{"formula": "a-InGaZnO4 (cooling rate 3 K/ps)", "case": "O atom (bonded to 1 In and 3 Zn; 2.63 Å from the defect) at an O vacancy holding two H (charge 0; as two H on metals; the missing O was bonded to 3 Ga; nearest metals Ga at 1.6 Å, Ga at 2.1 Å, Ga at 2.8 Å, Ga at 2.9 Å and Zn at 3.3 Å)", "xc": "r2SCAN", "remark": "not checked against measurements; a learned potential made the glass; includes a lasting rearrangement of the glass; with the core hole its sign may differ", "initial-state oxygen 1s core-electron binding energy minus its mean value in the film without defects [eV]": -0.13, "O 1s binding energy shift in the initial-state approximation, relative to the same atom without the defect [eV]": -0.40}